Computed values

interface between Nb₃In and amorphous ZrO₂ by r²SCAN (remark: a learned potential made the glass; this method failed a lab check: effective work function on HfO₂) => eWF 3.990 eV
interface between largely disordered Pd₃Ba and amorphous HfO₂, with 4.5 O/nm² at the interface by r²SCAN (remark: a learned potential made the glass; this method failed its lab check) => eWF 4.697 eV